Calculated properties

BEEF-vdW predicts that rhombohedral CoPt2Ni4 (space group R3m) (remark: doubtful: it includes the strain energy of another functional's geometry) has a heat of formation of 0.03 eV per atom.
DFT (PBEsol) predicts that monoclinic In3GaBNP4 (space group Cm) has a heat of formation of -0.06 eV per atom.
SevenNet-0 (machine-learned potential) gives NbTi2Te5Se (space group Cm) (remark: doubtful: it includes the strain energy of another functional's geometry) a heat of formation of -0.72 eV per atom.
PET-MAD-S 1.6 (machine-learned potential) gives Hf2ZrIn4 (space group P4/mbm) a heat of formation of -0.17 eV per atom.